| Formula | Case | Method | Result |
|---|---|---|---|
| first transition state in the aqueous cleavage of the Si-Ge bond of SiH2-Ge on an edge of a ten-atom cage cut from silicon and capped with H, as on a (100) face, with Si elsewhere (a cluster model of SiGe) by HF2⁻ | 3 further explicit waters, etchant at 1 mol/L, associative path; at this point: Si-F forms | B3LYP-D4/C-PCM | Si-Ge distance (bond to the leaving group) 2.467 Å; magnitude of the imaginary frequency 111 cm-1; Si-F distance (forming bond) 2.210 Å; angle between the forming bond and the bond to the leaving group 173 degrees |
| intermediate in the aqueous oxidation of the Si-Ge bond of Si(GeH3)(SiH3)(OH)-GeH3 (a cluster model of SiGe) by peracetic acid | 3 further explicit waters, etchant at 1 mol/L, multistep oxidation; at this point: adduct | B3LYP-D4/C-PCM | Si-Ge distance (bond to the leaving group) 2.427 Å |
| second intermediate in the aqueous cleavage of the Si-Ge bond of SiH2-Ge on an edge of a ten-atom cage cut from silicon and capped with H, as on a (100) face, with Si elsewhere (a cluster model of SiGe) by F⁻ | 3 further explicit waters, etchant at 1 mol/L, associative path; at this point: with the bond broken and a new group on the center | B3LYP-D4/C-PCM | Si-Ge distance (bond to the leaving group) 3.562 Å; Si-F distance (new bond) 1.666 Å; angle between the new bond and the bond to the leaving group 165 degrees |
| third transition state in the aqueous cleavage of the Si-Ge bond of Si(OH)F2-GeH3 (a cluster model of SiGe) by water | 3 further explicit waters, in pure water, associative path; at this point: 2 H transfers | B3LYP-D4/C-PCM | Si-Ge distance (bond to the leaving group) 4.196 Å; magnitude of the imaginary frequency 642 cm-1 |
| Int-2 in the breaking of the silicon–germanium bond of SiH(GeH3)(OH)–GeH3 (cluster model for SiGe) by aqueous OH⁻ with N(CH3)4⁺ | 3 further explicit waters, etchant at 1 mol/L, its parts already together, associative path; at this point: with the bond broken and a new group on the center | B3LYP-D4/C-PCM | Si-Ge distance (bond to the leaving group) 4.351 Å |
| third intermediate (INT3) of Si–Ge bond cleavage by the F⁻ anion in water, Si(OH)F2–GeH3 SiGe model cluster | 3 further explicit waters, etchant at 1 mol/L, associative path; at this point: with the bond broken and a new group on the center | B3LYP-D4/C-PCM | Si-Ge distance (bond to the leaving group) 4.262 Å |